Computed values

LDA run on Sr2HfTiO6 (I4/m) (remark: doubtful: it includes the strain energy of another functional's geometry) finished: formation enthalpy = -3.8 eV atom⁻¹
WC run on BiSnCa₄ (P4mm) (remark: doubtful: it includes the strain energy of another functional's geometry) finished: formation enthalpy = -0.7 eV atom⁻¹
PBE+D3(BJ) run on ordered Sn₀.₅Ge₀.₅Se₂ (P3̄m1) finished: formation enthalpy = -0.2 eV atom⁻¹
PBE run on Ti3Pt2CuAl6 (Imm2) (remark: doubtful: it includes the strain energy of another functional's geometry) finished: formation enthalpy = -0.6 eV atom⁻¹
PBE run on orthorhombic InLiS₂ (remark: doubtful: it includes the strain energy of another functional's geometry) finished: formation enthalpy = -0.9 eV atom⁻¹
PBE+D3(BJ) run on fluorite CaF₂ (remark: doubtful: it includes the strain energy of another functional's geometry) finished: formation enthalpy = -4.0 eV atom⁻¹ [experiment: formation enthalpy -1219.6 kJ/mol, or -4.2134 eV/atom]
r²SCAN run on SrZn2As2 (P-3m1) finished: formation enthalpy = -0.8 eV atom⁻¹
SevenNet-0 (machine-learned potential) run on Ni₃CoFe₈ (P3̄m1) finished: formation enthalpy = 0.0 eV atom⁻¹
LDA run on Hf₄CO₃ (Pmmm) (remark: doubtful: it includes the strain energy of another functional's geometry) finished: formation enthalpy = -2.4 eV atom⁻¹
PET-OMAD-S (machine-learned potential) run on In3Al2P2Sb3 (Imm2) finished: formation enthalpy = -0.2 eV atom⁻¹
LDA run on Zr2RhGa (Pmmm) (remark: doubtful: it includes the strain energy of another functional's geometry) finished: formation enthalpy = -0.6 eV atom⁻¹
r²SCAN run on ordered MgS₀.₅Te₀.₅ (P3m1) finished: formation enthalpy = -1.3 eV atom⁻¹